Crystal & System & Functional & Remark & Activation barrier from the separately adsorbed reactants [eV] \\
\hline
Langmuir–Hinshelwood step cyclo[C(C(C)(CH$_{2}$))CH(O)CHC(C)CHCH](a) + O(a) → cyclo[C(C(C)(CH$_{2}$))CH(O)CC(C)CHCH](a) + OH(a) over Ru(0001) & - & RPBE//rev-vdW-DF2 & - & 2.22 \\
the reaction Mo(C6H6)2* + O* → Mo(C6H6)* + cyclo[CH(O)CHCHCHCHCH]* on Mo(321) & - & rev-vdW-DF2 & this method missed its lab check; a much lower path may exist; only an estimate, as no saddle converged & 2.02 \\
CH* + O* → OH* + C* on the Cu(111) surface & - & optB88-vdW//rev-vdW-DF2 & the same calculation in rev-vdW-DF2 missed its lab check & 1.75 \\
reaction Co(iPr-amd)* + H* → Co* + HiPr-amd* on Co(0001) & HiPr-amd: N,N'-diisopropylacetamidine, iPr-amd: N,N'-diisopropylacetamidinate & RPBE//rev-vdW-DF2 & the saddle is only one stage's, and another may be higher; DFT didn't follow the whole path & 1.81 \\